{"formula": "rutile GeO₂", "case": "Sb substitutional on Ge (Sb(Ge))", "xc": "r2SCAN with HSE06 band edges", "remark": "a further charge may be stable; this method missed its lab check", "most positive stable charge state [e]": 1, "lower end of the stable charge-state range [e]": 0.00}
{"formula": "monoclinic HfO2", "sg": "P21/c", "case": "N on O's site next to a vacancy of O, charge +3, on the O site with 3 Hf at 2.04 to 2.14 Å", "xc": "r2SCAN meta-GGA", "remark": "such values missed their lab check, which had only other elements; the frozen core may make Hf's shifts 10 to 20% too large", "initial-state ΔBE(Hf 4f) vs. defect-free crystal (single atom at r = 1.9 Å from defect center) [eV]": 0.57, "initial-state ΔBE(Hf 4f) vs. defect-free crystal (single atom at r = 2.8 Å from defect center) [eV]": 0.70, "initial-state ΔBE(Hf 4f) vs. defect-free crystal (single atom at r = 2.9 Å from defect center) [eV]": 0.50, "initial-state ΔBE(Hf 4f) vs. defect-free crystal (single atom at r = 3.1 Å from defect center) [eV]": 0.64, "initial-state ΔBE(Hf 4f) vs. defect-free crystal (single atom at r = 3.5 Å from defect center) [eV]": 0.49}
{"formula": "bare α-Fe2O3(01-12)", "case": "reaction Fe* + NbF5(g) → [1 Nb in Fe's place, with 2 F adsorbed]* + FeF3(g) at a top Fe atom (originally bonded to 5 O), 1.35 nm² cell", "xc": "r2SCAN+rVV10", "remark": "not checked against measurements", "reaction energy for the conversion step [eV]": 0.26}
{"formula": "bare Co(0001)", "case": "reaction Ru(C6H6)(chd) → C12H13Ru* + H* (by C-H scission; Ru(C6H6)(chd) = (benzene)(1,3-cyclohexadiene)ruthenium), 0.84 nm² cell, gas at 10 Pa", "xc": "transition-state theory on r2SCAN+rVV10", "remark": "this method missed its lab check on sticking probabilities; a higher saddle may lie on the way; crowded by its periodic images; the adsorbed molecule has a nearly broken bond", "Arrhenius activation energy of the surface reaction starting from the adsorbed state at 250 °C [eV]": 1.15, "log10 of the prefactor of the reaction from the adsorbed state in s⁻¹ at 250 °C": 12.9, "log10 of the first-order rate constant for reaction of the adsorbed species, in s⁻¹, at 250 °C": 1.8}
{"formula": "SiO₂(101) (α-cristobalite, 4.9 single silanols/nm²)", "case": "band of the O-H stretch of OH bonded to Si (one mode per cell) at the reacting site after the step O-H* + SiMe3Cl → O-SiMe2Cl* + CH4, computational cell 1.6 nm² in area", "xc": "GGA-PBEsol", "remark": "not checked against measurements; the product may have lower forms; rough, from few k-points", "in-plane infrared intensity Ix + Iy per cell [km/mol]": 230}
{"formula": "gaseous C2HF", "case": "name: fluoroacetylene", "xc": "B2GP-PLYP-D3(BJ)//ωB97X-D3(BJ)", "remark": "the ion is at best metastable", "AEA [eV]": -0.28}
{"formula": "clean (0001) surface of ruthenium", "case": "reaction Hf(MeCp)2Me(OMe) → C14H19HfO* + H* (by C-H scission; Hf(MeCp)2Me(OMe) = methoxo(methyl)bis(methylcyclopentadienyl)hafnium) at a full inhibitor layer of acetylacetone (enol) (bound by Hacac → C5H7O2* + ½ H2; 2.5 per nm²), less one molecule per cell,, at a gas pressure of 10 Pa, in a 1.57 nm² simulation cell", "xc": "transition-state theory on r2SCAN+rVV10", "remark": "not checked against measurements; with estimated vibrations", "Arrhenius activation energy of the surface reaction starting from the adsorbed state at 250 °C [eV]": 0.81, "log10 of the prefactor of the reaction from the adsorbed state in s⁻¹ at 250 °C": 10.5, "log10 of the first-order rate constant for reaction of the adsorbed species, in s⁻¹, at 250 °C": 2.7, "log10(k_rev/s⁻¹) at 250 °C": 7.0, "log10 of the reactive sticking probability at 250 °C": -4.7}
{"formula": "InPtSr", "sg": "Pnma", "case": "r2SCAN cell and atomic positions, with c > a > b", "xc": "PBEsol + Boltzmann transport with a constant relaxation time", "remark": "the same calculation in r2SCAN missed its lab check on Hall coefficients for a constant mean free path; so anisotropic that a polycrystal's value can lie far from the mean", "ordinary RH at 295 K (H ∥ a, low-field limit, negative if electron-like) [×10⁻¹⁰ m³/C]": 5.45, "ordinary low-field Hall coefficient RH for B ∥ b at 295 K (negative for electrons) [×10⁻¹⁰ m³/C]": -0.370, "295 K low-field ordinary Hall coefficient (B along c, electrons negative, holes positive) [×10⁻¹⁰ m³/C]": 2.67, "orientation-averaged normal Hall coefficient at 295 K (low field, negative for n-type conduction) [×10⁻¹⁰ m³/C]": 2.58}